Compound; Theory; Active dopant at the surface [10¹⁹ cm⁻³]
annealed (580 °C, 10000 s) Ge stack of 30 nm with P at 2×10²⁰ per cm³ atop a substrate with Ga at 1×10¹⁷ per cm³; r2SCAN solubilities by mass action, with pair-diffusion equations; 2.23